DFT results

At the DFT (PBEsol) level, NbMo intermetallic [No. 11] shows a mean distance between the niobium site and the 14 closest atoms of 2.953 Å.